DFT results

At the DFT (r2SCAN) level, LaSnGe (space group Cmcm) shows a formation energy from the elements of -0.73 eV per atom.